Crystal & Method & Remark & Rate per path of exchange with a surface atom (25 °C) [s⁻¹] & Rate per path of exchange with a surface atom (100 °C) [s⁻¹] & Rate per path of exchange with a surface atom (250 °C) [s⁻¹] & Rate per path of exchange with a surface atom (400 °C) [s⁻¹] \\
\hline
single Ir atom adsorbed on Al(111) at a biaxial strain of −3% & transition-state theory on RPBE & not checked against measurements; the prefactor is assumed, and may be tenfold off & 18000 & 1.2e+06 & 1.5e+08 & 2.3e+09 \\